## gallium vacancy near the heterointerface of pseudomorphic Al0.25Ga0.75N grown on GaN(0001), 1.6 Å into the GaN from interface 2, the N face, (000-1), of GaN against Al0.25Ga0.75N, at a site bonded to 4 N, Fermi level at the VBM of GaN, against α-Ga
HISS results
remark: one site in one model; a broken-symmetry spin state; a hybrid's energy for a metal is a doubtful reference; not checked against measurements
defect formation energy in charge state +1: 6.73 eV

## Ru(CH3NC(CH3)NCH2)(Me-amd)(CO)2 adsorbed on Ru(0001) precovered with 12.6 Si per nm², 1.59 nm² cell, Me-amd: N,N'-dimethylacetamidinate
optB88-vdW//rev-vdW-DF2 results
remark: the same calculation in rev-vdW-DF2 missed its lab check on clean surfaces; the surface itself rearranges; the layer rearranges into a higher form than its reference, and a lower one may exist; an adsorbed state may be short-lived; the layer has a lower arrangement that the search missed; the search may have missed a lower arrangement of the layer
energy of formation from Ru(s), CH4(g), NH3(g), H2O(g) and H2(g): 9.98 eV

## NH2_ad on the rhodium (211) facet already bearing Cp ligands at a surface density of 1.7 nm⁻², cell cross-section 1.78 nm^2
rev-vdW-DF2 results
remark: this method missed its lab check on clean surfaces; the search may have missed a lower arrangement of the layer
formation energy (reference species: NH3(g), H2(g)): -0.91 eV

## adsorbed C atom on CHC-precovered Ir(211), CHC precoverage 3.7 × 10¹⁴ cm⁻², cell cross-section 1.09 nm^2
rev-vdW-DF2 results
remark: this method missed its lab check on clean surfaces; the search may have missed a lower arrangement of the layer
formation energy (reference species: CH4(g), H2(g)): 1.73 eV
adsorption energy difference from the bare surface (positive if weaker): 0.46 eV

## interstitial H near the polar-face SiO2/4H-SiC interfaces, model 3, 2.3 Å into the 4H-SiC from interface 2, the C face, (000-1), of 4H-SiC against SiO2, bonded to 1 C at charge +1, bonded to 3 Si at charge -1, Fermi level at the VBM of 4H-SiC, against H2 molecules
HISS results
remark: one site in one model; not checked against measurements
defect formation energy in charge state +1: -0.17 eV
defect formation energy in charge state 0: 2.85 eV

## Ni(CO) surface species on a NiAl(100) slab with aluminum termination
optB88-vdW//rev-vdW-DF2 results
remark: the same calculation in rev-vdW-DF2 missed its lab check
reaction energy to form it from solid nickel and gaseous CH4, H2O and H2: 0.34 eV

## In_i near the a-Al2O3/a-InGa3Zn2O8 interface, 2.8 Å into the amorphous InGa3Zn2O8 from interface 1, bonded to 6 O at charge +3, bonded to 1 Ga + 3 O at charge +1, Fermi level at the VBM of amorphous InGa3Zn2O8, against tetragonal In
HSE06 results
remark: one site in one model; a hybrid's energy for a metal is a doubtful reference; not checked against measurements
defect formation energy in charge state +2: -3.97 eV
defect formation energy in charge state +1: -1.44 eV

## Zr(cyclo[C(CH2)CHCHCHCH]) adsorbed on Al-terminated D023-ZrAl3(110)
rev-vdW-DF2 results
remark: this method missed its lab check
formation energy relative to Zr(s), CH4(g) and H2(g): 4.44 eV

## CFCCHC(CF2)O on the θ-CuAl2(101) surface terminated by Al and Cu
r2SCAN+rVV10//rev-vdW-DF2 results
remark: the same calculation in rev-vdW-DF2 missed its lab check; the surface itself rearranges
E_f (vs. H2O(g), CH4(g), HF(g), H2(g)): 9.16 eV